Simulation summary

According to rev-vdW-DF2//r²SCAN+rVV10, atomic H adsorbed on α-cristobalite SiO2(101) with 4.9 Si-CH3 per nm² (coverage 0.61 per nm²) (remark: not checked against measurements; at best metastable, as a reacted form is lower in r2SCAN+rVV10) has an E_ads (negative for stable adsorption) of -0.09 eV and an adsorption energy relative to ½ H2 of 2.34 eV. At the RPBE-D3//r²SCAN+rVV10 level, SiH2(NHtBu)2 adsorbed on amorphous Al2O3 with 7.2 OH per nm² (coverage 0.45 × 10¹⁴ cm⁻², molecular state) (remark: not checked against measurements; one small patch, and a learned potential made the glass; the surface is metastable, as it has a lower form) shows an E_ads (negative for stable adsorption) of -1.23 eV. According to ωB97M-V//r²SCAN+rVV10, atomic F adsorbed on Si(100)-(2×1), with one NH2 and one H on each dimer, and every NH2 on the same side of the row (coverage 0.85 per nm²) (remark: not checked against measurements; a bond of the surface opens) has an E_ads (negative for stable adsorption) of -3.84 eV and an adsorption energy relative to ½ F2 of -3.02 eV. According to ωB97M-V//r²SCAN+rVV10, H2O2 on F-terminated monoclinic HfO2(-111), 18.3 F per nm² (coverage 0.76 × 10¹⁴ cm⁻², molecular state) (remark: not checked against measurements; the surface is metastable, as it has a lower form; a bond of the surface opens) has an E_ads (negative for stable adsorption) of -1.05 eV. According to rev-vdW-DF2, N2H4 adsorbed on Ru(0001) precovered with 0.6 cymene per nm² (1.59 nm² cell, cymene: p-cymene) (remark: this method missed its lab check on clean surfaces) has an adsorption energy (negative values indicate binding) of -1.47 eV.